Relaxed structures from a DFT study of a vacancy of In beside an adatom of H in free-standing monolayer InSe

They can include metastable forms and reference structures, such as a clean host or a free molecule. Learned potentials proposed many of the starting structures, and made any amorphous part.

A slab (HIn71Se72, charge +2), relaxed in HSE06:
144
Lattice="24.2335 0 0 -12.1167 20.9868 0 0 0 21" pbc="T T F"
H -9.28 19.155 6.956
Se 4.27 2.282 7.799
Se 2.026 6.133 7.969
Se -10.107 19.721 8.032
Se -5.974 19.766 8.038
Se 8.186 2.32 8.081
Se 6.12 5.897 8.054
Se 12.214 2.316 8.234
Se 10.149 5.837 8.184
Se -0.004 9.351 8.234
Se 4.082 9.445 8.178
Se 8.105 9.382 8.213
Se -6.047 12.781 8.239
Se -1.993 12.821 8.246
Se -8.069 16.249 8.157
Se -3.992 16.291 8.182
Se -1.923 19.803 8.185
Se 14.183 5.801 8.277
Se -4.024 9.275 8.297
Se 12.123 9.333 8.253
Se 16.165 9.292 8.278
Se 14.101 12.828 8.28
Se 2.067 12.881 8.269
Se 6.124 12.937 8.324
Se 10.084 12.873 8.333
Se 0.08 16.336 8.269
Se 16.281 2.293 8.413
Se -2.012 5.711 8.359
Se 18.225 5.752 8.39
Se 4.164 16.402 8.419
Se 11.986 16.375 8.382
Se 2.165 19.831 8.357
In 2.306 3.698 8.519
Se 8.21 16.508 8.542
Se 20.409 2.247 8.599
Se 6.331 19.88 8.618
In -8.015 20.936 9.18
In 6.2 3.555 9.257
In 4.161 7.104 9.344
In 10.171 3.497 9.422
In 8.137 7.031 9.41
In -6.035 17.449 9.377
In 14.167 17.368 9.442
In -3.98 20.968 9.35
In -0.046 7.046 9.496
In 12.149 6.992 9.492
In -2.024 10.511 9.521
In 2.034 10.537 9.477
In 10.116 10.507 9.524
In 14.14 10.477 9.52
In 18.175 10.467 9.528
In 6.111 10.566 9.492
In 16.169 13.942 9.491
In -4.03 13.977 9.48
In 0.018 14.005 9.517
In -1.985 17.478 9.461
In 0.067 20.979 9.504
In 14.192 3.483 9.557
In -4.033 6.991 9.613
In 16.168 6.975 9.563
In 4.07 14.03 9.587
In 12.112 13.989 9.589
In 8.124 14.076 9.644
In 2.064 17.497 9.599
In 18.26 3.457 9.707
In 4.147 20.972 9.705
In 6.128 17.524 9.806
Se 10.761 20.213 9.82
Se 0.622 2.605 10.039
In -2.109 3.671 9.993
In 10.207 17.485 10.002
In 20.284 0.091 10.118
In 6.015 3.511 12.049
In -8.191 20.94 11.955
In 4.024 6.952 12.135
In -4.113 20.97 12.148
In 10.053 3.485 12.222
In 8.065 6.981 12.213
In 14.076 17.381 12.24
In -6.103 17.471 12.178
In -0.106 7.009 12.296
In 12.097 6.981 12.294
In 6.033 10.449 12.29
In -2.052 10.507 12.323
In 1.991 10.482 12.273
In 10.084 10.463 12.325
In 14.122 10.469 12.322
In 18.146 10.496 12.329
In -4.066 13.993 12.281
In -0.028 13.985 12.318
In 16.139 13.973 12.295
In -2.059 17.483 12.261
In 11.622 20.712 12.281
In -0.065 20.977 12.302
In 1.639 3.303 12.414
In 14.077 3.489 12.355
In 16.119 6.995 12.363
In 20.159 7.012 12.426
In 8.031 13.937 12.447
In 12.104 13.948 12.396
In 4.003 13.96 12.385
In 1.969 17.47 12.396
In 18.103 3.482 12.52
In 3.965 20.954 12.505
In 6.004 17.445 12.607
In 21.958 3.53 12.763
In 9.993 17.304 12.766
In 7.876 20.976 12.883
Se 3.904 2.291 13.167
Se -10.291 19.863 13.167
Se 1.957 5.709 13.328
Se -6.221 19.858 13.329
Se 7.949 2.324 13.378
Se 6.001 5.766 13.393
Se 12.017 2.325 13.549
Se 10.042 5.799 13.494
Se 3.989 9.216 13.474
Se -0.014 9.314 13.547
Se 8.043 9.265 13.531
Se -8.094 16.343 13.497
Se -4.108 16.35 13.491
Se -2.144 19.832 13.485
Se -0.268 2.033 13.643
Se 14.088 5.825 13.594
Se 12.099 9.297 13.57
Se 16.138 9.33 13.597
Se -4.06 9.365 13.609
Se 5.996 12.725 13.625
Se -6.074 12.839 13.557
Se -2.058 12.835 13.563
Se 1.967 12.773 13.582
Se 10.088 12.765 13.636
Se 14.155 12.793 13.587
Se -0.088 16.31 13.581
Se 16.044 2.334 13.701
Se 18.131 5.864 13.669
Se 12.214 16.243 13.735
Se 3.928 16.252 13.71
Se 1.886 19.803 13.651
Se -2.03 5.942 13.77
Se 7.944 16.157 13.905
Se 19.994 2.384 14.044
Se 5.843 19.74 13.951
Se 9.942 19.679 13.976

A slab (HIn71Se72, charge +2), relaxed in HSE06:
144
Lattice="24.2335 0 0 -12.1167 20.9868 0 0 0 21" pbc="T T F"
H 9.018 19.357 6.931
Se 12.037 16.115 7.842
Se -10.397 19.675 7.818
Se -7.934 16.171 7.999
Se 7.958 16.226 8.032
Se 9.967 19.801 7.964
Se 5.959 19.826 8.145
Se -6.002 12.74 8.243
Se 5.998 12.741 8.231
Se 10.051 12.72 8.159
Se 14.159 12.737 8.164
Se 3.976 16.29 8.212
Se 12.085 2.331 8.344
Se 16.15 2.347 8.301
Se 20.242 2.418 8.284
Se 14.134 5.814 8.314
Se 18.203 5.826 8.349
Se 8.034 9.25 8.3
Se -3.996 9.255 8.343
Se 12.106 9.273 8.264
Se 16.179 9.279 8.274
Se -2 12.773 8.301
Se 1.992 12.767 8.3
Se -4.006 16.296 8.261
Se -0.025 16.307 8.291
Se 1.959 19.823 8.284
Se 8.026 2.331 8.417
Se -1.958 5.726 8.444
Se 10.066 5.799 8.352
Se 0.003 9.239 8.41
Se 3.997 9.23 8.376
Se -6.113 19.826 8.425
Se -2.089 19.834 8.357
Se 3.94 2.332 8.538
Se 1.956 5.691 8.51
Se 5.997 5.744 8.47
In 14.116 17.361 8.862
In -8.471 20.782 8.951
In 10.067 17.351 9.099
In 12.097 13.911 9.329
In 20.081 0.019 9.356
Se -0.032 1.814 9.354
In 8.045 13.935 9.39
In 16.175 13.918 9.399
In -6.085 17.379 9.442
In 6.026 17.467 9.379
In 10.077 10.437 9.5
In 14.14 10.441 9.491
In 18.192 10.435 9.543
In -4.024 13.95 9.517
In 4.02 13.966 9.499
In 2.002 17.477 9.521
In 3.993 20.984 9.511
In 10.097 3.497 9.632
In 14.129 3.496 9.575
In 18.168 3.493 9.573
In -4.011 6.95 9.634
In 8.064 6.968 9.622
In 12.114 6.974 9.568
In 16.155 6.979 9.573
In 6.036 10.448 9.557
In -2.015 10.467 9.607
In 2.011 10.47 9.617
In -0.002 13.972 9.554
In -2.023 17.471 9.563
In -0.027 20.983 9.585
In 8.063 0.017 9.662
In 6.057 3.445 9.748
In 3.988 6.948 9.701
In -0.019 6.962 9.744
In 22.104 3.489 9.822
In 2.017 3.481 9.923
Se -9.663 20.293 11.571
In 0.055 0.641 11.694
In 14.192 17.175 11.668
In 10.201 17.509 11.871
In 20.218 0.084 12.147
In 12.13 14.011 12.138
In 16.155 13.975 12.212
In 8.121 14.058 12.19
In -6.076 17.414 12.237
In 6.11 17.519 12.177
In 16.204 0.003 12.314
In 10.119 10.523 12.3
In 14.139 10.492 12.291
In 18.163 10.5 12.343
In -4.035 13.997 12.319
In 4.067 14.026 12.298
In 2.051 17.498 12.321
In 12.164 0.005 12.387
In 10.148 3.528 12.436
In 14.153 3.505 12.376
In 18.178 3.498 12.381
In -4.041 7.028 12.443
In 12.136 7.012 12.371
In 16.155 7.004 12.374
In 8.121 7.052 12.421
In -2.028 10.531 12.406
In 2.035 10.544 12.415
In 6.094 10.552 12.356
In 0.013 14.011 12.355
In -2.003 17.49 12.361
In 8.188 0.064 12.452
In 6.161 3.579 12.549
In -0.016 7.058 12.549
In 4.045 7.078 12.502
In 22.122 3.628 12.604
In 2.078 3.7 12.693
Se 10.474 20.002 12.85
In 4.2 0.224 13.18
Se 12.203 16.47 13.232
Se 8.252 16.466 13.327
Se -8.212 16.402 13.39
Se -6.096 12.873 13.547
Se 6.137 12.927 13.531
Se 10.139 12.915 13.463
Se 14.114 12.879 13.465
Se 4.133 16.374 13.515
Se 6.189 19.824 13.469
Se 16.168 2.309 13.61
Se 14.143 5.835 13.633
Se 18.166 5.824 13.643
Se 8.117 9.403 13.623
Se 12.125 9.369 13.58
Se 16.139 9.355 13.599
Se -2.028 12.881 13.622
Se 2.059 12.898 13.614
Se -4.078 16.346 13.574
Se 0.029 16.347 13.602
Se 2.086 19.818 13.595
Se 20.154 2.247 13.669
Se 0.027 2.34 13.663
Se 12.153 2.327 13.658
Se 6.098 5.914 13.735
Se 10.127 5.862 13.67
Se -4.063 9.378 13.653
Se 0.001 9.423 13.706
Se 4.085 9.432 13.68
Se -5.954 19.721 13.697
Se -1.97 19.805 13.666
Se 8.144 2.348 13.764
Se -2.048 5.93 13.839
Se 2.039 6.005 13.892
Se 4.118 2.576 14.069

A slab (HIn71Se72, charge +1, net moment 1 μB), relaxed in HSE06:
144
Lattice="24.2335 0 0 -12.1167 20.9868 0 0 0 21" pbc="T T F"
Se -7.979 16.214 7.09
Se -5.918 19.789 7.1
Se 4.082 2.428 7.157
Se 12.019 16.261 7.236
Se -10.017 19.768 7.181
Se 8.122 2.346 7.305
Se 2.022 5.86 7.342
Se 6.07 5.862 7.348
Se -6.021 12.767 7.316
Se 14.134 12.79 7.317
Se -3.967 16.288 7.265
Se -1.94 19.821 7.32
Se 12.164 2.332 7.382
Se 10.114 5.833 7.362
Se 14.162 5.811 7.41
Se -4.008 9.276 7.407
Se 0.012 9.313 7.409
Se 4.044 9.346 7.38
Se 8.079 9.329 7.367
Se 12.118 9.31 7.366
Se 16.174 9.292 7.379
Se -1.982 12.796 7.361
Se 2.044 12.833 7.391
Se 6.063 12.837 7.395
Se 10.073 12.803 7.367
Se 0.057 16.32 7.364
Se 4.088 16.345 7.443
Se 8.091 16.348 7.447
Se 2.101 19.83 7.434
Se 16.215 2.318 7.474
Se 18.206 5.79 7.457
Se 6.182 19.84 7.545
Se -1.971 5.746 7.6
Se 20.261 2.282 7.659
Se 0.127 2.138 7.801
Se 10.329 19.873 7.87
In 4.194 0.025 8.258
In 14.205 17.333 8.272
In -6.035 17.473 8.403
In 6.083 3.499 8.535
In -8.049 13.97 8.512
In -4 20.974 8.51
In 12.155 0.001 8.635
In 10.121 3.498 8.604
In 2.215 3.572 8.646
In 4.051 7.011 8.616
In 8.093 6.999 8.617
In 12.124 6.988 8.635
In -6.043 10.47 8.625
In 2.034 10.506 8.648
In 6.071 10.496 8.635
In 10.1 10.475 8.626
In 14.142 10.474 8.605
In -4.019 13.978 8.563
In 0.015 13.993 8.628
In 12.119 13.965 8.565
In -1.99 17.484 8.567
In 14.154 3.49 8.678
In 0.082 7.019 8.705
In 16.164 6.986 8.671
In 20.185 6.991 8.722
In -2.006 10.489 8.654
In 4.052 13.994 8.665
In 8.083 13.981 8.652
In 10.146 17.382 8.731
In 2.041 17.489 8.67
In 6.086 17.48 8.744
In 4.092 20.981 8.737
In -1.925 3.422 8.823
In 18.17 3.507 8.779
In 8.139 20.95 8.921
In -11.664 20.761 8.959
In 3.984 0.093 11.029
In 14.048 17.447 11.038
In -6.12 17.521 11.206
In 6.011 3.474 11.343
In -8.114 14.063 11.317
In -4.129 20.981 11.314
In 12.063 0.003 11.433
In 10.069 3.492 11.403
In 2.03 3.568 11.427
In 4.026 7 11.422
In 8.069 6.985 11.415
In 12.099 6.995 11.435
In 2.019 10.517 11.449
In 6.056 10.482 11.435
In 10.094 10.481 11.426
In 14.126 10.501 11.403
In 18.143 10.544 11.425
In -4.067 14.025 11.361
In -0.02 14.01 11.428
In 12.117 13.99 11.372
In -2.058 17.501 11.364
Se -10.688 20.104 11.352
In 16.108 0 11.539
In 14.1 3.499 11.479
In 16.127 7.018 11.473
In 0.048 7.054 11.5
In 20.121 7.076 11.512
In -2.036 10.529 11.453
In 4.028 13.989 11.465
In 8.06 13.953 11.455
In 10.068 17.365 11.522
In 1.987 17.489 11.468
In 6.036 17.472 11.545
In 18.102 3.54 11.572
In 20.107 -0.001 11.691
In -2.06 3.583 11.794
Se -0.029 2.147 12.158
Se -8.183 16.465 12.472
Se -6.26 19.845 12.453
Se 3.998 2.234 12.573
Se 8.023 2.305 12.598
Se 6.039 5.787 12.634
Se -6.113 12.91 12.615
Se 14.15 12.858 12.611
Se 12.224 16.343 12.618
Se -4.14 16.384 12.555
Se -2.125 19.83 12.616
Se 12.065 2.328 12.696
Se 10.077 5.815 12.675
Se 14.11 5.84 12.715
Se 4.034 9.324 12.688
Se 8.075 9.313 12.682
Se 12.119 9.334 12.679
Se -4.076 9.412 12.727
Se -0.008 9.384 12.728
Se 16.139 9.365 12.69
Se 1.993 12.844 12.704
Se 6.044 12.802 12.712
Se 10.121 12.827 12.668
Se -2.066 12.877 12.668
Se -0.066 16.342 12.677
Se 3.995 16.31 12.746
Se 1.945 19.818 12.73
Se 16.096 2.337 12.79
Se 2.035 5.848 12.751
Se 18.137 5.882 12.789
Se -2.039 5.978 12.769
Se 8.048 16.256 12.786
Se 20.118 2.374 12.872
Se 10.054 19.727 12.883
Se 5.971 19.789 12.861
H 9.169 19.16 13.91

A slab (HIn71Se72, charge +1, net moment 1 μB), relaxed in HSE06:
144
Lattice="24.2335 0 0 -12.1167 20.9868 0 0 0 21" pbc="T T F"
H 9 19.347 6.904
Se -10.336 19.685 7.729
Se 12.039 16.129 7.787
Se 9.963 19.806 7.915
Se -7.916 16.189 7.977
Se 7.96 16.236 7.991
Se 10.053 12.728 8.115
Se 14.162 12.749 8.117
Se 5.954 19.831 8.101
Se 20.246 2.42 8.245
Se 12.102 9.276 8.219
Se 16.176 9.285 8.227
Se -6.002 12.745 8.196
Se 5.997 12.742 8.186
Se -4.018 16.311 8.242
Se 3.972 16.294 8.17
Se 1.948 19.827 8.246
Se 12.07 2.333 8.31
Se 16.145 2.35 8.258
Se 10.057 5.794 8.318
Se 14.128 5.817 8.271
Se 18.2 5.828 8.301
Se 3.996 9.222 8.341
Se 8.031 9.248 8.261
Se -3.998 9.252 8.297
Se -2.002 12.777 8.255
Se 1.99 12.767 8.259
Se -0.034 16.313 8.257
Se -2.115 19.84 8.343
Se 8.004 2.323 8.408
Se -1.955 5.716 8.403
Se 0.003 9.236 8.362
Se -6.161 19.843 8.435
Se 3.928 2.306 8.536
Se 1.959 5.676 8.493
Se 5.99 5.724 8.454
In 14.118 17.391 8.817
In 10.079 17.358 9.061
In -8.525 20.773 9.086
In 20.082 0.02 9.317
Se -0.019 1.802 9.328
In 8.045 13.941 9.343
In 12.102 13.933 9.277
In 6.025 17.473 9.335
In 14.137 10.454 9.441
In 16.179 13.94 9.356
In 16.102 -0.001 9.467
In 14.116 3.496 9.531
In 18.169 3.494 9.526
In 12.103 6.975 9.524
In 16.152 6.983 9.523
In 6.033 10.447 9.515
In 10.073 10.443 9.454
In 18.193 10.443 9.494
In -4.028 13.96 9.475
In -0.007 13.976 9.511
In 4.018 13.968 9.453
In -6.087 17.406 9.461
In -2.034 17.478 9.544
In 1.995 17.481 9.48
In 10.072 3.488 9.604
In -4.005 6.944 9.586
In 8.052 6.96 9.588
In -2.014 10.469 9.556
In 2.01 10.465 9.573
In -0.047 20.984 9.551
In 8.019 0.008 9.67
In 3.987 6.937 9.68
In -0.015 6.956 9.703
In 6.029 3.422 9.762
In 22.128 3.472 9.786
In 2.033 3.471 9.939
In 14.202 17.332 11.616
Se -9.642 20.3 11.621
In 0.111 0.589 11.658
In 10.203 17.53 11.833
In 20.223 0.086 12.105
In 8.123 14.064 12.141
In 12.144 14.057 12.084
In 6.109 17.524 12.131
In 14.136 10.513 12.24
In -8.082 14.021 12.163
In 16.198 0.005 12.269
In 14.141 3.506 12.331
In 18.179 3.501 12.333
In 12.125 7.016 12.325
In 16.15 7.011 12.322
In -6.074 10.517 12.292
In 10.119 10.538 12.252
In 6.092 10.551 12.313
In -4.034 14.005 12.274
In 0.011 14.013 12.312
In 4.067 14.027 12.251
In -6.061 17.493 12.261
In -2.011 17.497 12.342
In 2.047 17.501 12.279
In 12.145 0.004 12.35
In 10.12 3.518 12.406
In -4.037 7.024 12.393
In 8.106 7.046 12.384
In -2.025 10.53 12.353
In 2.034 10.539 12.371
In 8.106 0.038 12.459
In -0.009 7.05 12.505
In 4.046 7.062 12.481
In 6.091 3.516 12.563
In -2.087 3.613 12.564
In 2.129 3.654 12.714
Se 10.457 20.006 12.817
Se 12.221 16.51 13.17
Se -8.231 16.434 13.329
Se 8.249 16.47 13.277
Se 10.151 12.936 13.404
Se 14.114 12.898 13.409
Se 6.184 19.828 13.423
Se 12.126 9.379 13.528
Se 16.135 9.363 13.543
Se -6.104 12.884 13.495
Se 6.139 12.931 13.482
Se -4.064 16.321 13.547
Se 4.133 16.375 13.468
Se 2.085 19.821 13.549
Se 0.021 2.315 13.622
Se 12.15 2.332 13.616
Se 16.165 2.315 13.558
Se 20.149 2.253 13.62
Se 14.141 5.842 13.581
Se 18.162 5.83 13.591
Se 10.125 5.868 13.627
Se -4.067 9.38 13.595
Se 4.084 9.436 13.637
Se 8.121 9.413 13.574
Se -2.026 12.873 13.573
Se 2.061 12.897 13.564
Se 0.037 16.343 13.563
Se -1.968 19.812 13.629
Se 8.142 2.347 13.742
Se 6.103 5.913 13.697
Se -0.003 9.423 13.657
Se -5.924 19.704 13.731
Se -2.051 5.927 13.789
Se 2.023 6.009 13.854
In -8.264 20.953 13.9
Se 4.12 2.607 14.096

A slab (HIn71Se72, charge +1, net moment 1 μB), relaxed in HSE06:
144
Lattice="24.2335 0 0 -12.1167 20.9868 0 0 0 21" pbc="T T F"
H -9.174 19.165 7.088
Se 4.122 2.376 8.131
Se -10.049 19.731 8.124
Se -5.963 19.791 8.141
Se 8.144 2.339 8.213
Se 6.103 5.884 8.215
Se 2.046 5.98 8.235
Se -8.041 16.258 8.216
Se 12.175 2.331 8.308
Se -2.027 5.849 8.253
Se 10.13 5.843 8.29
Se 14.163 5.817 8.33
Se -4.026 9.325 8.317
Se 12.121 9.337 8.326
Se 16.165 9.315 8.322
Se 0.016 9.386 8.277
Se 4.083 9.415 8.277
Se 8.101 9.367 8.314
Se -6.037 12.804 8.292
Se -1.985 12.845 8.3
Se 14.119 12.829 8.335
Se 2.073 12.878 8.336
Se -3.988 16.312 8.257
Se 0.074 16.344 8.326
Se -1.938 19.821 8.273
Se 20.243 2.236 8.43
Se 16.218 2.307 8.407
Se 18.202 5.79 8.37
Se 6.119 12.912 8.39
Se 10.09 12.86 8.393
Se 12.017 16.345 8.384
Se 4.146 16.386 8.449
Se 2.132 19.832 8.388
Se 8.19 16.466 8.531
Se 6.266 19.848 8.55
Se 0.038 2.15 8.86
In 2.071 3.587 9.213
In 4.135 0 9.312
In 6.139 3.543 9.432
In 8.132 0.003 9.464
In 10.14 3.502 9.525
In 8.112 7.02 9.532
In -0.04 7.055 9.504
In 4.119 7.078 9.492
In -8.052 13.956 9.548
In -4.02 13.991 9.538
In 14.174 17.366 9.48
In -6.029 17.474 9.458
In -1.98 17.491 9.534
In 12.177 0.005 9.57
In 14.171 3.495 9.601
In -2.025 3.57 9.58
In -4.018 7.001 9.582
In 12.141 6.998 9.569
In 16.171 6.987 9.589
In -6.049 10.484 9.569
In -2.012 10.519 9.555
In 2.043 10.531 9.551
In 6.097 10.546 9.58
In 10.114 10.503 9.601
In 14.146 10.483 9.578
In 0.027 14.012 9.576
In 4.074 14.027 9.644
In 12.124 13.992 9.631
In 2.065 17.504 9.64
In 18.23 3.476 9.661
In 8.121 14.065 9.687
Se 10.693 20.106 9.651
In 4.135 20.983 9.69
In 6.126 17.523 9.797
In 20.255 0.096 9.975
In 10.193 17.45 9.962
In 11.673 20.766 12.042
In -8.131 20.953 12.082
In 1.932 3.425 12.178
In 6.07 3.51 12.225
In 10.086 3.492 12.327
In -0.075 7.02 12.3
In 4.055 6.994 12.282
In 8.076 6.988 12.334
In -4.045 13.996 12.338
In 14.096 17.385 12.271
In -6.079 17.482 12.258
In -2.034 17.491 12.333
In -4.085 20.983 12.266
In 12.086 0.003 12.369
In 14.119 3.501 12.4
In 22.025 3.575 12.363
In -4.044 7.013 12.389
In 12.116 6.99 12.37
In 16.147 7.002 12.388
In -2.026 10.508 12.356
In 2.014 10.491 12.35
In 6.05 10.473 12.38
In 10.098 10.476 12.4
In 14.141 10.478 12.378
In 18.169 10.499 12.369
In -0.008 13.996 12.376
In 4.026 13.981 12.441
In 12.121 13.968 12.437
In 16.157 13.984 12.351
In 1.997 17.487 12.437
In 18.157 3.501 12.469
In 8.057 13.973 12.492
In 4.007 20.976 12.493
In 6.042 17.476 12.6
In 20.046 0.029 12.746
In 10.037 17.339 12.731
Se -10.321 19.876 13.132
Se -0.119 2.142 13.204
Se 3.978 2.285 13.344
Se 1.979 5.747 13.404
Se 8.025 2.32 13.53
Se 6.034 5.792 13.548
Se -6.174 19.842 13.458
Se 12.076 2.334 13.622
Se 10.078 5.813 13.594
Se 14.126 5.835 13.643
Se -4.037 9.349 13.624
Se -0.004 9.316 13.595
Se 4.015 9.279 13.598
Se 8.066 9.294 13.626
Se 12.122 9.313 13.639
Se 16.162 9.332 13.637
Se -6.056 12.84 13.608
Se -2.037 12.835 13.613
Se 1.989 12.798 13.643
Se 14.168 12.806 13.636
Se -4.08 16.348 13.56
Se -0.05 16.323 13.639
Se -8.084 16.351 13.556
Se -2.094 19.832 13.569
Se 16.118 2.348 13.699
Se -2.015 5.863 13.664
Se 18.171 5.864 13.656
Se 6.028 12.77 13.688
Se 10.106 12.793 13.687
Se 3.975 16.29 13.738
Se 1.947 19.823 13.684
Se 20.158 2.43 13.849
Se 12.221 16.265 13.765
Se 10.026 19.772 13.82
Se 7.988 16.218 13.912
Se 5.925 19.792 13.903

A slab (HIn71Se72), relaxed in HSE06:
144
Lattice="24.2335 0 0 -12.1167 20.9868 0 0 0 21" pbc="T T F"
H -9.107 19.165 7.127
Se 4.075 2.369 8.061
Se 2.035 5.926 8.135
Se -10.034 19.732 8.117
Se 8.107 2.34 8.216
Se -2.043 5.884 8.189
Se 6.069 5.866 8.225
Se -8.042 16.258 8.199
Se -3.997 16.315 8.244
Se -5.985 19.796 8.153
Se 20.196 2.232 8.343
Se -0.015 2.256 8.262
Se 12.149 2.331 8.284
Se 10.106 5.84 8.268
Se 14.143 5.82 8.299
Se 18.184 5.8 8.316
Se -4.042 9.339 8.274
Se 12.106 9.337 8.302
Se 16.152 9.322 8.293
Se 0.012 9.381 8.252
Se 4.069 9.391 8.27
Se 8.086 9.359 8.293
Se -6.046 12.81 8.271
Se -1.992 12.847 8.276
Se 14.11 12.835 8.315
Se 2.066 12.878 8.31
Se 0.063 16.344 8.306
Se -1.954 19.82 8.255
Se 16.191 2.31 8.361
Se 6.112 12.908 8.369
Se 10.082 12.86 8.369
Se 4.138 16.382 8.419
Se 12.016 16.356 8.357
Se 2.116 19.831 8.357
Se 8.194 16.476 8.505
Se 6.253 19.843 8.501
In 4.122 0.064 9.318
In 1.958 3.509 9.256
In -1.938 3.504 9.384
In 6.042 3.505 9.419
In 0.001 7.004 9.435
In 8.116 0.004 9.456
In 12.163 0.006 9.544
In 10.107 3.5 9.506
In -4.014 6.997 9.524
In 4.023 7.019 9.466
In 8.075 7.006 9.513
In 12.119 6.993 9.541
In 16.164 6.985 9.549
In -6.053 10.483 9.539
In -2.015 10.506 9.518
In 2.033 10.522 9.524
In -8.059 13.961 9.529
In -4.025 13.99 9.518
In 14.173 17.377 9.463
In -6.039 17.481 9.451
In -1.989 17.494 9.517
In 16.249 0.001 9.642
In 14.153 3.493 9.565
In 18.226 3.48 9.596
In 6.076 10.531 9.557
In 10.094 10.5 9.575
In 14.134 10.485 9.551
In 0.022 14.007 9.551
In 4.065 14.023 9.617
In 12.112 14.006 9.604
In 2.059 17.504 9.61
Se 10.716 20.148 9.611
In 8.113 14.074 9.657
In 6.121 17.529 9.758
In 20.262 0.116 9.904
In 10.2 17.498 9.926
In 2.018 3.488 12.043
In 11.684 20.807 12.017
In 3.973 0.038 12.097
In 6.005 3.476 12.223
In 22.086 3.549 12.175
In -0.019 6.972 12.241
In -6.088 17.491 12.249
In 8.022 -0.002 12.256
In 12.079 0.004 12.343
In 10.069 3.492 12.305
In -4.033 6.998 12.326
In 3.987 6.959 12.267
In 8.051 6.978 12.311
In 12.101 6.986 12.341
In 16.148 6.996 12.346
In -2.026 10.49 12.317
In 2.005 10.482 12.322
In 14.133 10.476 12.349
In 18.171 10.489 12.337
In -4.047 13.993 12.316
In -0.012 13.989 12.35
In 16.153 13.986 12.33
In 14.094 17.395 12.251
In -2.04 17.492 12.315
In 14.116 3.498 12.363
In 18.172 3.502 12.402
In 6.035 10.464 12.354
In 10.082 10.473 12.373
In 4.018 13.978 12.413
In 12.113 13.976 12.41
In 1.994 17.488 12.407
In 4.009 20.981 12.445
In 8.048 13.978 12.461
In 6.04 17.482 12.56
In 20.053 0.036 12.673
In 10.036 17.356 12.688
Se -0.075 2.169 13.118
Se -10.322 19.874 13.112
Se 3.957 2.303 13.429
Se -6.182 19.846 13.443
Se 8.017 2.324 13.508
Se 1.97 5.737 13.475
Se -2.007 5.818 13.549
Se 6.013 5.788 13.512
Se -0.012 9.29 13.542
Se -8.091 16.346 13.542
Se -4.084 16.344 13.541
Se 12.074 2.336 13.591
Se 16.129 2.353 13.647
Se 10.068 5.815 13.572
Se 14.122 5.835 13.604
Se 18.173 5.86 13.603
Se -4.039 9.331 13.584
Se 4.006 9.274 13.565
Se 8.056 9.292 13.602
Se 12.113 9.312 13.607
Se 16.155 9.327 13.601
Se -6.06 12.831 13.581
Se -2.04 12.823 13.581
Se 1.984 12.796 13.618
Se 14.158 12.805 13.606
Se -0.051 16.321 13.612
Se -2.092 19.831 13.553
Se 1.951 19.828 13.646
Se 20.202 2.448 13.729
Se 6.023 12.771 13.657
Se 10.097 12.794 13.656
Se 3.974 16.294 13.705
Se 12.211 16.268 13.738
Se 5.931 19.803 13.85
Se 10.019 19.783 13.773
Se 7.985 16.227 13.873
